B1 YN / r²SCAN / shear modulus (Hill average) 128.7 GPa / Young's modulus (Hill average) 308.2 GPa / elastic constant C11 335.7 GPa / elastic constant C12 87.25 GPa / elastic constant C44 131.7 GPa